crystal; symmetry; case; functional; remark; result
reduced-density amorphous InGaZnO4 (ρ = 5.53 g cm⁻³); -; "O atom (bonded to 1 In and 3 Zn; 2.79 Å from the defect) at an O vacancy with one H 4.3 Å away (charge +1; as H on metal; the missing O was bonded to 3 Ga and 1 Zn; the metals nearest to the vacant site are Ga at 2.1 Å, Zn at 2.2 Å, Ga at 2.4 Å, Ga at 2.5 Å and Ga at 3.1 Å)"; HSE06 on r2SCAN geometries; "such values missed their lab check; a learned potential made the glass; the structure isn't a minimum in HSE06"; quadrupole coupling C_Q of ¹⁷O -2.23 MHz
cobalt disilicide; Fm-3m, cubic; CaF2-type, under pure shear stress on (111) along [11-2]; DFT (PBEsol); past the first instability in r2SCAN; "true shear stress (at 21% shear strain) 17.3 GPa; true shear stress (at 24.5% shear strain) 19.1 GPa; true shear stress (at 28% shear strain) 20.1 GPa; true shear stress (at 31.5% shear strain) 21.0 GPa; true shear stress (at 35% shear strain) 20.7 GPa; true shear stress (at 38.5% shear strain) 18.9 GPa"